We ran r²SCAN on La12Ni23Rh36Bi (P-6m2) and found that its formation enthalpy is -0.35 eV/atom.

We ran evGW0 from r2SCAN on Al2GeTe (I-42d) and found that its minimum direct band gap (evGW0) is 1.93 eV.

When the (100) surface of Zr4Ru2In5 (P2/m) is calculated with r²SCAN (remark: on (100), nearest to In and Zr), the dissociative adsorption barrier of gas-phase H2 (r2SCAN) is 0.06 eV.

We ran r2SCAN+rVV10 on Sc4InN3 (P6_3/mmc) and found that its degree of elongation of the equilibrium particle shape is 1.17, its Wulff shape flatness is 1, its Wulff area fraction of the main facet family is 44 %, its area-weighted mean surface energy from the Wulff construction is 1.86 J m-2, its formation energy of a 5 nm nanoparticle is -1.626 eV/atom and its equilibrium morphology sphericity is 0.93.

We ran r²SCAN on U2Ru2Sn (2 1 1) (P4/mbm) and found that its surface formation energy is 1.22 J m-2.

We ran r²SCAN on the (21-31) surface of Hf2V3Co (R-3m) (no spin) and found that its workfunction is 3.55 eV.

When Y2Rh2In (0 1 1) (Immm) is calculated with r²SCAN, the surface formation energy is 1.34 J m-2.

We ran r²SCAN on Fe4Zn5 (1 0 0) (I4/mmm) and found that its workfunction is 3.79 eV.

When K2Ag2GeSe4 (Fddd) is calculated with r2SCAN+rVV10, the volume per atom is 27.2 Å³ per atom.

When Sn on Zr's site in Zr7O11N2 (P1) is calculated with the study of a defect in HSE06 (with r2SCAN's lattice and size correction), the HSE06 donor ionization energy is 2.75 eV, the HSE06 acceptor ionisation energy of the defect, measured from the top of the valence band is 3.72 eV and the deepest defect transition level measured from the nearer of the VBM and CBM (HSE06) is 1.82 eV.

When GeSi15 (P1) is calculated with HSE06, the formation enthalpy is 0.00 eV/atom.

When Y24Al7RhO48 (P1) is calculated with r²SCAN, the formation enthalpy is -3.64 eV/atom.

When KCu2VSe4 (Ama2) is calculated with r2SCANh, the formation enthalpy is -0.86 eV/atom.

We ran the study of doping limits (r2SCAN+rVV10, against HSE06's band edges) on GaP and found that its n-type pinning energy below the CBM is -0.13 eV, its p-type doping limit relative to the valence band maximum is -0.83 eV and its max(n-type doping limit below CBM, p-type doping limit above VBM) is -0.13 eV.

We ran r²SCAN on SrRh6B4 (10-10) (P6/mmm) and found that its r2SCAN-calculated energy of nondissociative adsorption of CH4 is -0.18 eV.

We ran r²SCAN on Hf2Zr3In3 (0 0 1) (Immm) (remark: on the first side of (001), with the saddle 0.08 eV below the gas) and found that its dissociative adsorption barrier of gas-phase NH3 (r2SCAN) is 0.00 eV.